Simulation summary

At the ωB97M-V/SMD//B3LYP-D4 level, the intermediate for Mo-O bond breaking in MoO3 wet etching by aqueous F⁻ (cluster model MoO2(OH)-OMoO2OH) (6 further explicit waters, etchant at 1 mol/L, a path on which the metal first binds the new group; at this point: with the bond whole and a new group other than water on the metal) shows a Mo-O Wiberg bond order (bond to the leaving group) of 0.72, an intrinsic atomic orbital charge on the central Mo of 1.93 e, an intrinsic atomic orbital charge on the leaving O of -0.81 e and a Mo-F Wiberg bond order (new bond) of 0.56.